r2SCAN+rVV10 run on MgF2(110), reaction Mg(DME)* + 2 F* → Mg vacancy + MgF2(DME)(g) (DME = 1,2-dimethoxyethane) at a top Mg atom (originally bonded to 5 F), 1.58 nm² cell (remark: not checked against measurements) finished: ΔE_des of the etch product = 6.51 eV
r2SCAN ΔSCF on r2SCAN+rVV10 geometries run on clean Si(100)-p(2×2) surface with asymmetric dimers, C atom (bonded to 2 H, O and C; C-O 1.44 Å, C-C 1.51 Å; one of 3 alike) of intact adsorbed Si(OEt)4, coverage 0.85 × 10¹⁴ cm⁻² (remark: not checked against measurements; at best metastable, as a reacted form is lower) finished: core-level C 1s binding-energy shift (relative to C bonded to 2 H, O and C in gaseous Si(OEt)4) = 0.15 eV, initial-state part of the C 1s shift (relative to C bonded to 2 H, O and C in gaseous Si(OEt)4) = 1.51 eV, final-state (screening) part of the C 1s shift (relative to C bonded to 2 H, O and C in gaseous Si(OEt)4) = -1.36 eV
scalar-relativistic MP2 run on two-atom system of uncharged B and N in free space, zero of energy at infinitely separated atoms, lowest electronic state obtained (remark: not checked against measurements) finished: energy relative to the separated atoms at R = 0.05 Å = 7370.5 eV, energy relative to the separated atoms at R = 0.07 Å = 4738.0 eV, energy relative to the separated atoms at R = 0.1 Å = 2870.8 eV, energy relative to the separated atoms at R = 0.125 Å = 2045.3 eV, energy relative to the separated atoms at R = 0.2 Å = 896.3 eV, energy relative to the separated atoms at R = 0.25 Å = 566.0 eV
a mean-field microkinetic model on rev-vdW-DF2 (worse than guessing on published processes) run on thermal ALD of NiSi2 on Si-terminated NiSi2(111) from NiCp2, then SiH4, then H2, doses: 10 Pa for 2 s then 100 Pa for 10 s then 100 Pa for 10 s, with 5 s purges (remark: this model missed its lab check; growth from the precursor alone may be false; the model has no sink for the precursor's carbon, so any that stays limits growth; no growth of NiSi2; that may be false, as this functional puts deposition too far uphill; not yet steady) finished: net Ni loading per cycle at T = 100 °C = 0.00 atoms/nm², net Si loading per cycle at T = 100 °C = 0.00 atoms/nm²
LC-ωPBE-D3(BJ)/SMD//B3LYP-D4 with no outer waters run on aqueous-phase ligand exchange [Y(HO₂)(H₂O)₆]²⁺ + HO₂⁻ → [Y(HO₂)₂(H₂O)₅]⁺ + H₂O, ligand, in any protonation state: peroxide (remark: the same calculation in ωB97M-V/SMD missed its lab check; the method's mean absolute error on like measurements is 8.8 log units) finished: binding constant expressed as log10 K at 25 °C = 8.6
PBEsol on rescaled r2SCAN geometries run on Ir (iridium) (Fm3̄m, No. 225), free-standing wire, 0.92 nm across and running along [111],, temperature 300 K, axial current flow, 31 atoms in the 1D unit cell (remark: not checked against measurements; a lower magnetic state may have been missed; functionals differ widely on its moments) finished: ballistic conductance Gb = 6.22 G₀, Sharvin conductance per unit cross section GSh/A = 0.733 ×10¹⁵ S/m², specific ballistic conductance (G/A) divided by its bulk value = 0.380, electrical conductivity normalized to the bulk value for the same constant relaxation time = 0.0868, G↑/(G↑ + G↓) in the ballistic limit (↑ = majority spin) = 60 %
r2SCAN + Boltzmann transport run on W2CoB2 (Immm) (remark: this method missed its lab check) finished: ρa(373 K), phonon-limited = 24.1 μΩ·cm, ρph along the b axis at 373 K = 18.0 μΩ·cm, phonon-limited electrical resistivity along c at 373 K = 33.3 μΩ·cm, average electrical resistivity over crystal directions at 373 K, phonon scattering only = 23.6 μΩ·cm
LAK on r2SCAN geometries run on InGaZnO₄ quenched into the amorphous state at 3 K ps⁻¹, Ga atom (neighbours O at 1.82, 1.87 and 1.90 Å; nearest metal Zn at 3.06 Å; 1.62 Å from the defect) with the most spin in its sphere at an O vacancy (charge +1; the missing O was bonded to 1 In, 1 Ga and 2 Zn; nearest metals Ga at 1.6 Å, In at 2.1 Å, Zn at 2.5 Å, Zn at 2.5 Å and Zn at 3.7 Å) (remark: a learned potential made the glass; this form is never the stable one in HSE06) finished: Ns↑ − Ns↓ in the atom's PAW sphere = 0.123 electrons, p-orbital spin population in the atom's PAW sphere = 0.115 electrons, d component of the site-projected spin magnetisation (PAW sphere) = 0.003 electrons
CCSD(T)//ωB97X-D3(BJ) run on gas-phase DEA reaction SiH(NH₂) + e⁻ → Si(NH₂)⁻ + H (remark: not checked against measurements; a ground state's spin is unsure) finished: thermochemical threshold Eth(0 K) = 3.17 eV
CCSD(T)//ωB97X-D3(BJ) run on the gas-phase dissociative ionization e⁻ + IrF2Cl2 → IrFCl2 + F⁺ + 2 e⁻ (remark: not checked against measurements) finished: thermochemical threshold Eth(0 K) = 20.61 eV
RPBE//rev-vdW-DF2 run on H adatom overlayer on Mo(111), surface cell area 1.2 nm² (remark: at best metastable in rev-vdW-DF2) finished: average formation energy per adsorbate at a coverage of 23.3 nm⁻², relative to gas-phase H₂ = -0.19 eV
r2SCAN+rVV10 run on clean Ru(0001) surface, reaction Hf(NO3)4 → HfN4O12* (with its ring open) at a full inhibitor layer of acetylacetone (enol) (bound by Hacac → C5H7O2* + ½ H2; 2.5 per nm²), less one molecule per cell,, 1.57 nm² supercell (remark: other bonds change too) finished: transition-state Bader charge of the reacting O atom = -0.87 e, transition-state Bader charge of the reacting N atom = 0.04 e